| Crystal | Symmetry | Case | Method | Remark | Result |
|---|---|---|---|---|---|
| gallium arsenide | F-43m | H interstitial at the Ga-core 30° Shockley partial dislocation, Burgers vector 1/6⟨112⟩, line along ⟨110⟩, glide plane (111), core structure: glide set, with its core atoms paired along the line, one defect per 16.0 Å of line | r2SCAN | - | nearest-neighbor distance of H at the dislocation core, charge state +1 1.69 Å; q_Löwdin(H) at the dislocation core, defect charge q = +1 -0.13 e; distance r from the core center, most stable site, charge state +1 0.7 Å; excess Voronoi volume of its most stable site in the clean dislocation core, for charge state +1 -0.2 % |
| H-elimination step cyclo[CCH2CH2CHCHCH2CH2CH]* → cyclo[CCH2CH2CHCCH2CH2CH]* + H* on an Ir(111) slab | - | - | r2SCAN+rVV10//rev-vdW-DF2 | the same calculation in rev-vdW-DF2 missed its lab check | forward barrier Ea,fwd, referenced to the adsorbed reactant 0.07 eV |
| polar orthorhombic (Pca21) Hf0.5Zr0.5O2 with Ce on 6.25% of the cation sites | - | (111)-oriented film, ε = +3% (biaxial), one Hf15Zr15Ce2O64 special quasirandom structure, monodomain, x1 along the long cell axis, x3 along P referenced to fluorite | r2SCAN+rVV10 | not checked against measurements | e33 -1.94 C/m²; e31 -3.55 C/m²; e32 -2.44 C/m²; e15 -0.51 C/m²; e24 0.73 C/m² |
| HZO | Pc | Ga-for-Hf substitution complexed with an O vacancy, polar orthorhombic phase, Hf and Zr in alternate (001) planes, charge +1, on the O site with 2 Hf at 2.04 to 2.14 Å and 1 Zr at 2.17 Å, atom: Hf with 6 O at 2.05 to 2.17 Å, 2.3 Å from the defect | PBEsol ΔSCF on r2SCAN geometries | such values missed their lab check, which had only other elements; the frozen core may make Hf's shifts 10 to 20% too large | change in hafnium 4f binding energy from its perfect-crystal value 0.34 eV |
| a-HfO2 (6.7 OH/nm²) | - | C atom (bonded to H and 2 C; one of 4 alike) of intact adsorbed benzotriazole, surface concentration Γ = 0.84 nm⁻² | HSE06 ΔSCF on r2SCAN+rVV10 geometries | its lab check passed, but had no case like this; one small patch, and a learned potential made the glass | C 1s binding energy (referenced to the vacuum level of the adsorbate-free surface, calibrated to one measured line) 289.91 eV |
| gas-phase negative ion formation via e⁻ + CHF2Br → CHFBr + F⁻ | - | - | CCSD(T)//ωB97X-D3(BJ) | not checked against measurements | thermochemical threshold Eth(0 K) 1.67 eV |
| polar orthorhombic (Pca21) HfO2 with Zr on 50% of the cation sites, with the dopants filling adjacent cation planes in turn, normal to the polar phase's b axis | - | stress-free, Hf16Zr16O64 cell | HSE06 on r2SCAN+rVV10 geometries | - | calculated bandgap (counting any defect levels) 5.80 eV |
| isolated neutral Mg–Nb diatomic system | - | lowest-energy state found, classical scattering from the repulsive branch, as a function of c.m. collision energy | scalar-relativistic PBE0 | not checked against measurements | momentum-transfer cross section at 100 eV 3.70 Å²; momentum-transfer cross section at 300 eV 2.06 Å²; momentum-transfer cross section at 1000 eV 0.997 Å²; momentum-transfer cross section at 3000 eV 0.468 Å² |
| gaseous SbI2 | - | name: antimony diiodide | ωB97M-V//ωB97X-D3(BJ) | a ground state's spin is unsure | energy change on structural relaxation of the anion after vertical electron attachment -0.15 eV |
| clean W(110) | - | bis(ethylbenzene)molybdenum adsorbed on a full inhibitor layer of (dimethylamino)trimethylsilane (bound by SiMe3(NMe2) → SiC5H14N* + ½ H2; 2.0 per nm²), surface cell area 1.48 nm² | transition-state theory on r2SCAN+rVV10 | not checked against measurements; a structure isn't fully relaxed; with estimated vibrations | Arrhenius parameter Ea of molecular desorption at 250 °C 0.66 eV; log10 of the attempt frequency for molecular desorption in s⁻¹ at 250 °C 18.4; log10[k_des,mol (s⁻¹)] at 150 °C 10.6; log10[k_des,mol (s⁻¹)] at 250 °C 12.1; log10[k_des,mol (s⁻¹)] at 350 °C 13.1 |
| gas-phase dissociative ionization e⁻ + AsH(NMe2) → AsH + NMe2⁺ + 2 e⁻ | - | - | ωB97M-V//ωB97X-D3(BJ) | not checked against measurements; a ground state's spin is unsure; the ion is taken intact, though it has a lower isomer | thermochemical threshold Eth(0 K) 11.16 eV |
| InGaZnO4 with an amorphous structure | - | In atom (bonded to 5 O; 2.30 Å from the defect) at an O vacancy holding two H (charge +2; as one H on metal and a hydroxyl; the missing O was bonded to 3 In; nearest metals In at 2.0 Å, In at 2.1 Å, In at 2.3 Å, Zn at 3.1 Å and In at 3.2 Å) | r2SCAN | not checked against measurements; a learned potential made the glass; without the cell's charged background, about 0.2 eV higher per unit of positive charge; with the core hole its sign may differ | ΔEB(In 1s, initial state) with respect to the pristine-film In average 0.14 eV; In 1s binding energy shift without final-state effects, relative to the same atom in the absence of the defect 0.67 eV |
| O adatom layer on the Si-terminated (111) face of C54-type TiSi2 | - | supercell area of 1.36 nm² | optB88-vdW//rev-vdW-DF2 | not checked against measurements; the surface itself rearranges; at best metastable in rev-vdW-DF2; may be far too high, as forms that rebuild the surface were set aside | ΔEf per adsorbate at 18.4 nm^-2 vs. O2(g), mean -3.71 eV |
| interstitial hydrogen in amorphous In2O3 | - | realization no. 1 of the 180-atom cell, electron chemical potential at the CBM, atomic reference ½H2 | HISS | a learned potential made the glass; not checked against measurements; includes a lasting rearrangement of the glass | energy of formation at the most favourable site as a hydroxyl group with two neighbouring trapped electrons (charge -1) 0.42 eV |
| C11b-MoSi2 (323) twin | - | - | r2SCAN + Landauer transport | this method missed its lab check on pure metals' clean boundaries; sensitive to the cell, as the crystal has few channels | specific resistance 20.3 fΩ m²; mean electron reflectivity 71.4 %; G/A (Landauer) 0.03527 ×10¹⁵ S/m² |
| a-Ta2O5 with 4.7 OH/nm² | - | reaction O-H* + AlMe2Cl → O-AlMeCl* + CH4 (first ligand exchange), 1.27 nm² supercell | r2SCAN+rVV10 | not checked against measurements; one patch of a glass that a learned potential made | ΔE_rxn from the separated reactants to the separated products -3.04 eV; E(separated products, best site found) − E(separated reactants) -3.46 eV; E(adsorbed products) − E(separated reactants), before desorption -2.34 eV |
| amorphous Al2O3 with 7.2 OH per nm² | - | C atom (in C6H19AlN3; bonded to 3 H and N; C-N 1.45 Å; one of 4 alike) of reacted Al(NMe2)3 (turned into C6H19AlN3 (with H from the slab, on Al and O)), coverage 0.90 per nm² | r2SCAN ΔSCF on r2SCAN+rVV10 geometries | its lab check passed, but had no case like this; one small patch, and a learned potential made the glass; the surface is metastable, as it has a lower form; other products may be lower | C 1s binding energy (referenced to the vacuum level of the adsorbate-free surface, calibrated to one measured line) 291.20 eV |
| clean Ru(0001) | - | tetrakis(tert-butoxo)hafnium adsorbed on a full inhibitor layer of (dimethylamino)trimethylsilane (bound by SiMe3(NMe2) → SiC5H14N* + ½ H2; 1.9 per nm²), less one molecule per cell,, 10 Pa gas pressure, 1.57 nm² cell | transition-state theory on r2SCAN+rVV10 | not checked against measurements; the inhibitors move aside, over an unknown barrier; with estimated vibrations | log10(equilibrium coverage) of the molecularly adsorbed species at 250 °C, as a fraction of sites and with reactions neglected -6.0 |
| Si(111) terminated with one F per outermost Si atom | - | etch step (*Si)3Si• + CF3I(g) → (*Si)3SiI + CF3(g) (the dangling bond taking I from CF3I), 1.15 nm² supercell | HSE06-D3(BJ)//r2SCAN+rVV10 | not checked against measurements | ΔE_ads before reaction (negative if bound) -0.44 eV; ΔE_rxn (separated reactants → separated products) -0.75 eV; energy of the adsorbed products relative to the separated reactants, before desorption -0.87 eV; desorption energy of the volatile product 0.12 eV |
| amorphous InGaZnO_x (In/Ga/Zn molar ratio 2/3/1) | - | Ga atom (neighbours O at 1.84, 1.84, 1.86 and 1.87 Å; nearest metal Ga at 2.91 Å; 2.25 Å from the defect) at an O vacancy (charge +2; the missing O was bonded to 1 In and 2 Ga; nearest metals Ga at 2.2 Å, In at 2.3 Å, Ga at 2.4 Å, Ga at 3.4 Å and Zn at 3.5 Å) | r2SCAN ΔSCF | not checked against measurements; a learned potential made the glass; without the cell's charged background, about 0.2 eV higher per unit of positive charge | Ga 2p binding energy relative to the average for gallium in the defect-free film 0.34 eV |
| Ni5Al3 | Cmmm | antisite Ni on the Al sublattice, site of multiplicity 4 and symmetry m2m, with the a axis shorter than b | RPBE + dilute-defect thermodynamics with r2SCAN vibrations | not checked against measurements | log10 of the equilibrium defect concentration per lattice site at 400 °C in the stoichiometric crystal -7.3; log10 ceq (per lattice site) at 400 °C, Al-rich by 0.2 at.% -8.4; log10 ceq (per lattice site) at 400 °C, Ni-rich by 0.2 at.% -6.2 |
| dissociative (e,2e) ionization of gas-phase Cr(PF3) to PF3⁺ and neutral Cr | - | - | ωB97M-V//ωB97X-D3(BJ) | not checked against measurements | thermochemical threshold Eth(0 K) 11.38 eV |
| gaseous Al(EtCp)Me2⁺ | - | doublet, cation of: (ethylcyclopentadienyl)dimethylaluminium | ωB97X-D3(BJ) | - | lowest Hirshfeld spin population among the CH3 ligands 0.04; Hirshfeld spin pop. per CH3 ligand (max) 0.08 |
| isolated neutral H–Cs diatomic system | - | lowest-energy electronic solution found, vs. two non-interacting atoms | scalar-relativistic CCSD(T) | not checked against measurements | interaction energy ΔE_int at 1.3 Å 5.353 eV; interaction energy ΔE_int at 1.4 Å 3.445 eV; interaction energy ΔE_int at 1.5 Å 2.030 eV; interaction energy ΔE_int at 1.6 Å 0.963 eV; interaction energy ΔE_int at 1.8 Å -0.462 eV; interaction energy ΔE_int at 2 Å -1.262 eV |
| one Cu atom on free-standing monolayer 1H-MoS2 with a 21.8° tilt boundary of pentagons and heptagons, with Mo-Mo bonds | - | - | r2SCAN+rVV10 | not checked against measurements; leaving the opening costs more | through-plane migration barrier across the sheet from the landing site 1.14 eV; trans-sheet penetration energy barrier measured from the deepest adsorption or binding site 1.14 eV |
| alpha-Ga2O3 | R-3c | - | HSE06 | - | O self-force constant along the softest principal axis 9.4 eV/Å²; intermediate principal value of the onsite force-constant tensor Φii of the oxygen atom 15.5 eV/Å²; O self-force constant along the stiffest principal axis 21.3 eV/Å² |
| the reaction CC(CF3)O* → CF3CO* + C* on Rh(111) | - | - | rev-vdW-DF2 | this method missed its lab check | forward barrier Ea,fwd, referenced to the adsorbed reactant 0.69 eV |
| O at the coincidence interface of Ru(0001) with O-terminated α-quartz SiO2(0001) | - | substituting for Ru 1.7 Å from the interface plane, one solute atom per 0.82 nm², matched at 13:4 surface cells, rotated by 13.9°, SiO2 strained by -0.9% and -0.9% | r2SCAN | not checked against measurements; an idealized interface, with no sites tried inside the SiO2 | energy change on moving the solute from an interstitial site in bulk Ru to the segregation site -2.21 eV |
| amorphous-phase Zr2Al2O7 | - | reaction Al-O + NH3 → Al-NH2 + H-O of one molecule with one Al-O bond, local geometry of one site picked for a low-energy final state: 1.79 Å bond from the attacked Al (4 O ligands) to the leaving O (bound to 2 Al and 1 Zr, angles to the bond 112° and 135°) | r2SCAN+rVV10 | this method missed its lab check on reaction energies; a learned potential made the glass; other bonds change too; the search is unsure in glasses with a metal; the attacked bond doesn't fully break | ΔrG at 25 °C and gas partial pressures of 1 bar each 0.76 eV; ΔrG at 400 °C and gas partial pressures of 1 bar each 1.43 eV; ΔrG at 900 °C and gas partial pressures of 1 bar each 2.30 eV |
| niobium disilicide | P6_222 | O atoms randomly occupying interstitial sites, defect-to-lattice-site ratio 12.2:100 | PBEsol | - | crystal density 5.48 g cm⁻³; ΔV/V0 vs. the defect-free crystal with equal site count (uncertainty ≥ 0.5 percentage points) 8.4 % |
| monoclinic ZrO2 | P21/c | C on O's site next to a vacancy of O, charge -2, on the O site with 4 Zr at 2.15 to 2.27 Å | r2SCAN | - | QTAIM charge of a single O atom 3.9 Å away from the defect centre -1.38 e; QTAIM charge of a single O atom 4.0 Å away from the defect centre -1.36 e; QTAIM charge of a single O atom 5.4 Å away from the defect centre -1.31 e |
| gaseous BCl2(AsH3)⁻ | - | singlet, anion of: (arsine)dichloroboron | ωB97X-D3(BJ) | - | zero-point vibrational energy (ZPVE) 0.736 eV; smallest harmonic wavenumber 13 1/cm; highest normal-mode frequency (harmonic) 2294 1/cm |